[PBEsol] T′-La2CuO4 (space group I4/mmm), Br substituting for O (4-fold site), 25% Br: doped-site bond distance d_avg, averaged over the 4 nearest neighbours = 3.146 Å, lattice volume change on a per-atom basis = 21.18 %
[r2SCAN] monoclinic Cu2NiTi(010) slab (space group P21/m), film thickness 3.8 Å: surface energy = 1.92 J/m2
[GAM] orthorhombic Co2Y2Mg3 (space group Cmmm): density of electronic states g(E) within roughly 0.4 eV on either side of the Fermi level = 0.955 states/eV per atom
[r2SCAN] Cs2RuF2IBr3 (space group Fmm2): net magnetic moment μ = 0.22 μB per atom